Simulation summary

We ran r²SCAN on a silicon dangling-bond site (two N and one O back-bonds) occupied by Al, near the interface of a Si4O5N2 layer on Si(001) (4.1 angstroms inside the Si4O5N2 (amorphous) from interface 1) (remark: one site in one model; not checked against measurements) and found that its passivation reaction energy (negative if exothermic) exchanging atoms with fcc Al and Si (Fermi level at mid-gap of Si) is -1.45 eV.